| Crystal | Space group | System | Method | Remark | Result |
|---|---|---|---|---|---|
| diplatinum silicide | I4/mmm | N_Pt-derived rearranged defect | r2SCAN meta-GGA | not checked against measurements; a host atom left its site as it relaxed | formation energy relative to the most stable N site in the extreme Pt-rich limit, where a native defect has zero formation energy 0.12 eV; formation energy relative to the most stable N site in the extreme Si-rich limit, where a native defect has zero formation energy 0.00 eV; formation energy above that of the most favorable N site, for chemical potentials at the middle of their allowed range 0.00 eV |
| Al3Nb | I4/mmm | interstitial N next to a vacancy of Al, vacancy on the 2b Al site, D022 structure | RPBE | not checked against measurements | formation energy relative to the most stable N site in the extreme Al-rich limit, where a native defect has zero formation energy 2.29 eV; formation energy relative to the most stable N site in the extreme Nb-rich limit, where a native defect has zero formation energy 0.14 eV; formation energy above that of the most favorable N site, for chemical potentials at the middle of their allowed range 0.61 eV |
| Al₂Ti | Cmmm | complex formed by an aluminum-site vacancy and interstitial nitrogen (V_Al–Nᵢ), Al vacancy on Wyckoff position 4j, cell setting a < b | RPBE | not checked against measurements | formation energy relative to the most stable N site in the extreme Al-rich limit, where a native defect has zero formation energy 1.46 eV; formation energy relative to the most stable N site in the extreme Ti-rich limit, where a native defect has zero formation energy 0.76 eV; formation energy above that of the most favorable N site, for chemical potentials at the middle of their allowed range 1.11 eV |
| ZrSi2 | Cmcm | off-center N on Si's site, the 4c Si site whose nearest neighbor is Si at 2.39 Å | DFT (PBEsol) | not checked against measurements; only metastable, as the same atoms are lower as a pair | formation energy relative to the most stable N site in the extreme Zr-rich limit, where a native defect has zero formation energy 0.09 eV; formation energy relative to the most stable N site in the extreme Si-rich limit, where a native defect has zero formation energy 2.46 eV |